Simulation summary

| formula | system | functional | remark | reactant adsorption energy (negative if bound) [eV] | net energy change from isolated reactants to isolated products [eV] | energy of reaction with all products still adsorbed, relative to the isolated reactants [eV] | energy cost of releasing the product molecule from the surface into the gas phase [eV] |
|---|---|---|---|---|---|---|---|
| α-cristobalite SiO2(101) with 4.9 single silanols per nm² | reaction O-SiH3* + MeOH → O-SiH2(OMe)* + H2 (co-reactant's ligand exchange; following O-H* + SiH3(NiPr2) → O-SiH3* + HNiPr2; the grafted Si is bonded to one O of the surface), 1.63 nm² cell | HSE06-D3(BJ)//r2SCAN+rVV10 | not checked against measurements | -0.75 | -1.17 | -1.25 | 0.08 |